Calculated properties

[DFT (PBEsol)] BiRuO3 (R3m): cell parameter a = 5.737 angstrom, lattice constant c = 6.603 angstrom, mass density = 9.479 g/cm³, nearest-neighbor distance averaged over all atoms = 2.047 angstrom
[DFT (PBE)] PbSiGe2 (Pmm2): cell parameter a = 4.202 angstrom, unit cell dimension b = 4.252 angstrom, lattice constant c = 6.092 angstrom, mass density = 5.806 g/cm³, nearest-neighbor distance averaged over all atoms = 2.551 angstrom, shortest center-to-vertex distance in the Pb coordination polyhedron = 2.678 angstrom